crystal & space group & system & theory & remark & calculated min. direct gap [eV] \\
\hline
InBN$_{2}$ & Cm, #8 & [010] axis strained uniaxially by +2% & TPSS & - & 0.306 \\
Ca$_{3}$MgF$_{8}$ & Cmmm, #65 & - & AM05 & - & 6.681 \\
GeSnO$_{4}$ & Cmmm, #65 & - & PBE0 & - & 3.189 \\
BiSbSeTe2 & Pm & +4.5% shear strain between [010] and [100] & HSE06@PBE & doubtful: the gap is so narrow that the bands may be crossed or inverted & 0.028 \\